Calculated properties

We ran Ziman's formula (on r2SCAN's electron-phonon coupling, with PBEsol's spin-orbit correction) on Hf4C3N in R-3m and found that its phonon-limited TCR at 300 K (r2SCAN, including any SOC correction) is 0.488 % per K.

We ran Ziman's formula (on r2SCAN's electron-phonon coupling, with PBEsol's spin-orbit correction) on CuGeAsTe in R3m and found that its phonon-limited TCR at 300 K (r2SCAN, including any SOC correction) is 0.356 % per K.

When NbSiSb in P4/nmm is calculated with Ziman's formula (on r2SCAN's electron-phonon coupling, with PBEsol's spin-orbit correction), the phonon-limited TCR at 300 K (r2SCAN, including any SOC correction) is 0.391 % per K.

When Sr2Au in Pnnm is calculated with Ziman's formula (on r2SCAN's electron-phonon coupling, with PBEsol's spin-orbit correction), the phonon-limited TCR at 300 K (r2SCAN, including any SOC correction) is 0.339 % per K.